* the reaction CHNC* → CH* + CN* on Co/Si-terminated CoSi2(110): rev-vdW-DF2 dTS(N-C), breaking bond 2.27 Å, ν_imag of the transition state (magnitude, slab frozen) 178 cm⁻¹, Bader charge on the adsorbate in the transition state (net) -1.45 e, ZPE correction to Ea,fwd -0.08 eV
* gas-phase protolysis Hf(N(CH3)2)3Cp + N2H4 → Hf(N(CH3)2)2(NH2NH)Cp + HN(CH3)2: PBE0-D3(BJ)//ωB97X-D3(BJ) (remark: the same calculation in ωB97M-V missed its lab check on transition metals' reaction enthalpies) ΔrH(298 K) -22.1 kJ mol⁻¹
* low quartz (SiO₂), O self-interstitial adjacent to a Hf-on-Si substitution, lowest-energy configuration for each charge state: HSE06 (remark: the supercell may bias an open shell's anisotropy; not checked against measurements) lowest principal value of the elastic dipole tensor for q = -1, EF = E_VBM (positive = expansive) 1.8 eV, elastic dipole tensor, middle principal component, q = -1, EF at VBM, positive if the defect expands the lattice 7.2 eV, largest principal value of the elastic dipole tensor in charge state -1 with the Fermi level at the VBM (positive for lattice expansion) 10.5 eV
* fluorinated (0001)-oriented alpha-phase Al₂O₃, fluorine areal density 15.3×10¹⁴ cm⁻², ligand transfer F* + BI3 → I* + BFI2, which hands I to a top Al atom (originally bonded to 3 O and 3 F), 1.37 nm² slab cell: RPBE//r²SCAN+rVV10 (remark: not checked against measurements; a surface atom is also pulled from its site; the product has a lower form) reaction energy ΔE = E(separated products) − E(separated reactants) 1.38 eV, desorption energy (E_des) of the gas-phase product -0.32 eV
* clean Al(111), band of the antisymmetric N-C stretch of CH3 bonded to N (mixed with the rock of CH3 bonded to N; the lower in wavenumber of 2 such; one mode per cell) at the reacting site after the step SiMe3* → SiMe2* + Me* (earlier: SiMe3(NMe2) dissociates at its bond to NMe2), 1.1 nm² per periodic cell: rev-vdW-DF2 (remark: the product may have lower forms) average length of the stretching bonds 1.482 Å
* short-circuited TiN(111)/HfO₂(001)/TiN(111) capacitor with a polar Pca2_1 film and Ti-terminated electrodes, 8 cation planes thick, rock-salt TiN strained to fit the film, abrupt single-domain model, polarization counted from cubic fluorite, with 1 O added for each outermost cation at its top interface, polarized toward the top interface: RPBE on r²SCAN+rVV10 geometries (remark: not checked against measurements) out-of-plane internal field E_int in the film (positive if parallel to the polarization) -1.2 MV/cm
* Si absorbed interstitially below the stepped Mo(321) surface, 1.8 Si atoms/nm², lowest-energy site 2.15–4.3 Å below the surface: rev-vdW-DF2 (remark: metastable, as a structure with a displaced host atom lies over 1 eV lower) frequency ν of the softest of the three localized Si modes with the host held fixed 370 cm⁻¹, wavenumber ν̃ of the second highest of three localised silicon vibrations in a static lattice 410 cm⁻¹, wavenumber ν̃ of the highest of three localised silicon vibrations in a static lattice 587 cm⁻¹
* sphalerite-type ZnS(110) with a 2:1 mix of molecular and dissociated (SH + H) H₂S, totaling one molecule per surface Zn, band of the S-H stretch of weakly hydrogen-bonded SH2 bonded to Zn (the 3rd highest in wavenumber of 4 such; one mode per cell), 1.2 nm² per periodic cell: PBEsol (remark: not checked against measurements) surface-normal component of the infrared intensity per cell 35 km/mol